Simulation summary

In3AlN2As2 in Cm, Sn substituting for In (next to 1 N), 1 in 12; r2SCAN+rVV10; density of states within about 0.4 eV of the Fermi energy: 0.105 states/eV per atom